{"compound": "Ti₂AlC MAX phase", "space_group": "#194", "system": "under biaxial strain of +2% in the (0001) plane, other dimensions fixed", "method": "CHGNet 0.3.0 (machine-learned potential)", "ΔE vs. the undeformed cell [meV per atom]": 9.523, "average in-plane normal stress (+ tensile, − compressive) [GPa]": 4.964}
{"compound": "LaAuGe", "space_group": "#186", "system": "(0001)-plane biaxial strain: +0.75%", "method": "PET-MAD-S 1.6 (machine-learned potential)", "remark": "doubtful", "ΔE vs. the undeformed cell [meV per atom]": 1.280, "average in-plane normal stress (+ tensile, − compressive) [GPa]": 1.121}
{"compound": "B3 BeTe", "system": "(001)-plane biaxial strain: -0.8%", "method": "GFN1-xTB (tight binding)", "ΔE vs. the undeformed cell [meV per atom]": 1.309, "average in-plane normal stress (+ tensile, − compressive) [GPa]": -1.245}
{"compound": "Cu", "space_group": "Fm-3m", "system": "+3% uniaxial strain along [111]", "method": "PET-OMat-S (machine-learned potential)", "ΔE vs. the undeformed cell [meV per atom]": 6.076, "σ_uniaxial (tensile > 0) [GPa]": 5.406}
{"compound": "Mg3Sb2", "space_group": "P-3m1", "system": "+2% uniaxial strain along [11-20]", "method": "GGA-PBEsol", "ΔE vs. the undeformed cell [meV per atom]": 1.545, "σ_uniaxial (tensile > 0) [GPa]": 0.894}
{"compound": "IrO2", "space_group": "P42/mnm", "system": "+2.4% biaxial strain in the (001) plane", "method": "MACE-MPA-0 (machine-learned potential)", "ΔE vs. the undeformed cell [meV per atom]": 14.17, "average in-plane normal stress (+ tensile, − compressive) [GPa]": 8.169}
{"compound": "3C-SiC", "space_group": "#216", "system": "uniaxially strained by -1% along [110]", "method": "EDIP (force field)", "ΔE vs. the undeformed cell [meV per atom]": 1.268, "σ_uniaxial (tensile > 0) [GPa]": -3.967}
{"compound": "C15 ZrW₂", "system": "(110)-plane biaxial strain: +0.5%", "method": "MACE-MPA-0 (machine-learned potential)", "ΔE vs. the undeformed cell [meV per atom]": 1.071, "average in-plane normal stress (+ tensile, − compressive) [GPa]": 1.820}
{"compound": "alpha-quartz SiO₂", "space_group": "#152", "system": "uniaxially strained by +1.2% along [0001]", "method": "non-SCC DFTB (tight binding)", "ΔE vs. the undeformed cell [meV per atom]": 0.350, "σ_uniaxial (tensile > 0) [GPa]": 0.788}
{"compound": "rock salt NaF", "system": "under biaxial strain of +1% in the (001) plane, other dimensions fixed", "method": "PET-MAD-S 1.6+D3(BJ) (machine-learned potential)", "ΔE vs. the undeformed cell [meV per atom]": 1.079, "average in-plane normal stress (+ tensile, − compressive) [GPa]": 1.401}
{"compound": "NiAs-type AuSn", "system": "(112̄0)-plane biaxial strain: +1%", "method": "PET-OMAD-S (machine-learned potential)", "ΔE vs. the undeformed cell [meV per atom]": 1.431, "average in-plane normal stress (+ tensile, − compressive) [GPa]": 1.003}
{"compound": "zinc-blende GaAs", "space_group": "F-43m", "system": "+2.4% uniaxial strain along [110], other dimensions held", "method": "GFN1-xTB (tight binding)", "ΔE vs. the undeformed cell [meV per atom]": 4.166, "σ_uniaxial (tensile > 0) [GPa]": 2.232}
{"compound": "zinc blende BP", "space_group": "#216", "system": "[111] axis strained by +2.4%, remaining dimensions unchanged", "method": "GGA-PBEsol", "ΔE vs. the undeformed cell [meV per atom]": 8.299, "σ_uniaxial (tensile > 0) [GPa]": 9.460}
{"compound": "Cu3Au-type Pt₃In", "system": "(001)-plane biaxial strain: -1%", "method": "MACE-MPA-0 (machine-learned potential)", "ΔE vs. the undeformed cell [meV per atom]": 2.054, "average in-plane normal stress (+ tensile, − compressive) [GPa]": -1.999}
{"compound": "MgZnO₂", "space_group": "#166", "system": "(0001)-plane biaxial strain: +4.5%", "method": "LDA", "ΔE vs. the undeformed cell [meV per atom]": 40.31, "average in-plane normal stress (+ tensile, − compressive) [GPa]": 14.88}
{"compound": "AlSb", "system": "under biaxial strain of +4.5% in the (001) plane, other dimensions fixed", "method": "r²SCAN", "ΔE vs. the undeformed cell [meV per atom]": 42.83, "average in-plane normal stress (+ tensile, − compressive) [GPa]": 4.694}
{"compound": "GaAl₂BN₄", "space_group": "#121", "system": "(100)-plane biaxial strain: +1.6%", "method": "PET-MAD-S 1.6+D3(BJ) (machine-learned potential)", "ΔE vs. the undeformed cell [meV per atom]": 5.520, "average in-plane normal stress (+ tensile, − compressive) [GPa]": 5.730}
{"compound": "cubic Mg₂Si", "system": "[001] axis strained by +3%, remaining dimensions unchanged", "method": "PET-OMat-S (machine-learned potential)", "ΔE vs. the undeformed cell [meV per atom]": 7.198, "σ_uniaxial (tensile > 0) [GPa]": 3.330}
{"compound": "KO₃Br", "space_group": "#160", "system": "under biaxial strain of +3.6% in the (0001) plane, other dimensions fixed", "method": "vdW-DF-cx", "ΔE vs. the undeformed cell [meV per atom]": 7.703, "average in-plane normal stress (+ tensile, − compressive) [GPa]": 1.891}
{"compound": "Pt₂Ga₃", "space_group": "#164", "system": "(0001)-plane biaxial strain: -0.75%", "method": "PET-MAD-S 1.6 (machine-learned potential)", "ΔE vs. the undeformed cell [meV per atom]": 0.814, "average in-plane normal stress (+ tensile, − compressive) [GPa]": -1.086}
{"compound": "InAlSb2", "space_group": "P-4m2", "system": "-2.25% biaxial strain in the (001) plane", "method": "LDA", "ΔE vs. the undeformed cell [meV per atom]": 7.622, "average in-plane normal stress (+ tensile, − compressive) [GPa]": -1.788}
{"compound": "ScGaAl₂N₄", "space_group": "#111", "system": "under biaxial strain of +3.6% in the (001) plane, other dimensions fixed", "method": "MACE-MPA-0 (machine-learned potential)", "ΔE vs. the undeformed cell [meV per atom]": 34.03, "average in-plane normal stress (+ tensile, − compressive) [GPa]": 11.79}
{"compound": "beta-Li₃Sb", "system": "uniaxially strained by +0.5% along [111]", "method": "PET-MAD-S 1.6 (machine-learned potential)", "ΔE vs. the undeformed cell [meV per atom]": 0.140, "σ_uniaxial (tensile > 0) [GPa]": 0.487}
{"compound": "2H-SnS₂", "space_group": "#164", "system": "under biaxial strain of -1.5% in the (0001) plane, other dimensions fixed", "method": "PET-OMAD-S+D3(BJ) (machine-learned potential)", "ΔE vs. the undeformed cell [meV per atom]": 5.208, "average in-plane normal stress (+ tensile, − compressive) [GPa]": -2.735}
{"compound": "GeSiC2", "space_group": "P-6m2", "system": "+2.25% shear strain between [11-20] and [0001]", "method": "PBE+D3", "ΔE vs. the undeformed cell [meV per atom]": 0.127, "shear stress [GPa]": 0.115}
{"compound": "2H-ZnS", "system": "(0001)-plane biaxial strain: +2.25%", "method": "r²SCAN", "ΔE vs. the undeformed cell [meV per atom]": 9.709, "average in-plane normal stress (+ tensile, − compressive) [GPa]": 3.491}
{"compound": "zinc blende BN", "system": "under biaxial strain of +1% in the (001) plane, other dimensions fixed", "method": "PBEsol+D3(BJ)", "ΔE vs. the undeformed cell [meV per atom]": 3.487, "average in-plane normal stress (+ tensile, − compressive) [GPa]": 9.428}
{"compound": "SrHgO2", "space_group": "R-3m", "system": "-1.5% biaxial strain in the (0001) plane", "method": "LDA", "ΔE vs. the undeformed cell [meV per atom]": 2.929, "average in-plane normal stress (+ tensile, − compressive) [GPa]": -1.701}
{"compound": "GaBAs2", "space_group": "R3m", "system": "-1.5% uniaxial strain along [0001]", "method": "AM05", "ΔE vs. the undeformed cell [meV per atom]": 2.708, "σ_uniaxial (tensile > 0) [GPa]": -3.204}
{"compound": "B2 MgLa", "system": "uniaxially strained by -1% along [001]", "method": "PET-OMat-S (machine-learned potential)", "ΔE vs. the undeformed cell [meV per atom]": 0.131, "σ_uniaxial (tensile > 0) [GPa]": -0.127}
{"compound": "Li₂O", "space_group": "#225", "system": "(111)-plane biaxial strain: +2.4%", "method": "PBE+D3", "ΔE vs. the undeformed cell [meV per atom]": 4.936, "average in-plane normal stress (+ tensile, − compressive) [GPa]": 4.243}
{"compound": "YNiSb", "space_group": "#216", "system": "uniaxially strained by +1.5% along [001]", "method": "PET-OMat-S (machine-learned potential)", "ΔE vs. the undeformed cell [meV per atom]": 2.532, "σ_uniaxial (tensile > 0) [GPa]": 2.511}